[LAK on r2SCAN geometries] amorphous indium gallium zinc oxide with an atomic ratio of In:Ga:Zn = 1:1:2, O atom (bonded to 2 In and 1 Ga at 1.83 to 2.16 Å), non-defective cell, melt-quench realization 6 (remark: such values missed their lab check; a learned potential made the glass): ¹⁷O quadrupolar coupling constant C_Q = 5.30 MHz
[LAK on r2SCAN geometries] amorphous In-Ga-O with In:Ga = 3:1, O atom (bonded to 3 In and 1 Ga; 2.37 Å from the defect) at an O vacancy holding one H (charge +1; as H on metal; the missing O was bonded to 3 In and 1 Ga; nearest metals In at 2.0 Å, In at 2.2 Å, In at 2.3 Å, Ga at 2.9 Å and In at 3.7 Å) (remark: such values missed their lab check; a learned potential made the glass): ¹⁷O quadrupolar coupling constant C_Q = -2.16 MHz
[r2SCAN with semicore states] a-InGaZnO₄ at a low density of 5.24 g/cm³, O atom (bonded to 1 In, 1 Ga and 1 Zn at 1.85 to 2.14 Å), non-defective cell, melt-quench realization 1 (remark: such values missed their lab check; a learned potential made the glass): ¹⁷O quadrupolar coupling constant C_Q = 3.74 MHz
[LAK on r2SCAN geometries] amorphous In-Zn oxide (In:Zn = 1:2), O atom (bonded to 2 In and 2 Zn at 2.02 to 2.19 Å), defect-free, quenched sample 1 (remark: such values missed their lab check; a learned potential made the glass): ¹⁷O quadrupolar coupling constant C_Q = 1.77 MHz
[r²SCAN] amorphous In-Zn-O with In:Zn = 1:1, O atom (bonded to 3 In and 1 Zn at 2.04 to 2.23 Å), non-defective cell, melt-quench realization 3 (remark: such values missed their lab check; a learned potential made the glass): ¹⁷O quadrupolar coupling constant C_Q = 2.28 MHz, electric field gradient asymmetry parameter = 0.69
[r²SCAN] amorphous indium gallium zinc oxide with an atomic ratio of In:Ga:Zn = 10:1:1, O atom (bonded to 3 In at 2.05 to 2.07 Å), non-defective cell, melt-quench realization 3 (remark: such values missed their lab check; a learned potential made the glass): ¹⁷O quadrupolar coupling constant C_Q = 5.68 MHz, electric field gradient asymmetry parameter = 0.41
[HSE06 on r2SCAN geometries] amorphous indium gallium zinc oxide with an atomic ratio of In:Ga:Zn = 2:2:1, O atom (bonded to 2 In, 1 Ga and 1 Zn at 2.05 to 2.24 Å), non-defective cell, melt-quench realization 2 (remark: such values missed their lab check; a learned potential made the glass): ¹⁷O quadrupolar coupling constant C_Q = -3.44 MHz
[HSE06 on r2SCAN geometries] amorphous In-Ga-O with In:Ga = 2:1, O atom (neighbours Ga at 1.80 Å (which has 4 O), Ga at 1.81 Å (4 O); 1.99 Å from the defect) at an O vacancy (charge 0; the missing O was bonded to 2 In and 1 Ga; nearest metals In at 1.7 Å, In at 1.7 Å, Ga at 2.6 Å, Ga at 3.1 Å and Ga at 3.3 Å) (remark: such values missed their lab check; a learned potential made the glass; it may ionize in a larger cell; the sign means little, as η is near 1): ¹⁷O quadrupolar coupling constant C_Q = -4.57 MHz, electric field gradient asymmetry parameter = 0.92
[HSE06 on r2SCAN geometries] amorphous In-Ga-Zn oxide (In:Ga:Zn = 2:1:2), O atom (bonded to 1 In and 3 Zn; 3.74 Å from the defect) at interstitial H (charge -1; as a hydroxyl; nearest metals Zn at 2.4 Å, Zn at 2.4 Å, Zn at 2.6 Å, In at 2.9 Å and In at 3.0 Å) (remark: such values missed their lab check; a learned potential made the glass; it may ionize in a larger cell; metals trap two of the electrons, and in HSE06 such forms are almost never as stable as charge +1; includes a lasting rearrangement of the glass): ¹⁷O quadrupolar coupling constant C_Q = -2.39 MHz
[r²SCAN] amorphous Ga-Zn-O with Ga:Zn = 1:5, O atom (bonded to 4 Zn; 3.18 Å from the defect) at an O vacancy (charge 0; the missing O was bonded to 1 Ga and 2 Zn; nearest metals Ga at 1.6 Å, Zn at 1.7 Å, Zn at 2.4 Å, Zn at 2.8 Å and Zn at 2.8 Å) (remark: such values missed their lab check; a learned potential made the glass): ¹⁷O quadrupolar coupling constant C_Q = 1.37 MHz, electric field gradient asymmetry parameter = 0.85
[LAK on r2SCAN geometries] am-Ga₂O₃, O atom (bonded to 3 Ga; 2.95 Å from the defect) at an O vacancy (charge 0; the missing O was bonded to 3 Ga; nearest metals Ga at 1.5 Å, Ga at 1.6 Å, Ga at 2.2 Å, Ga at 3.4 Å and Ga at 3.5 Å) (remark: such values missed their lab check; a learned potential made the glass): ¹⁷O quadrupolar coupling constant C_Q = 5.55 MHz
[r²SCAN] amorphous In-Zn-O with In:Zn = 2:1, O atom (bonded to 3 In and 1 Zn at 1.99 to 2.20 Å), non-defective cell, melt-quench realization 1 (remark: such values missed their lab check; a learned potential made the glass): ¹⁷O quadrupolar coupling constant C_Q = 1.84 MHz, electric field gradient asymmetry parameter = 0.86